Calculated properties

## adsorbate-free Mo(110), surface Mo atom (bonded to 10 Mo, and to 2 C and Ni of the adsorbate; 0.2 Å above the adsorbate-free surface's top heavy atom; one of 3 alike) beside intact adsorbed NiCp2, coverage 0.89 per nm²
PBEsol ΔSCF on r2SCAN+rVV10 geometries results
remark: its lab check passed, but had no case like this; partly dissociated, with a bond stretched by over 18%; at best metastable, as a reacted form is lower
Mo 3d5/2 binding energy (referenced to the Fermi level, calibrated to one measured line): 227.83 eV
Mo 3d5/2 BE shift from the substrate signal: -0.07 eV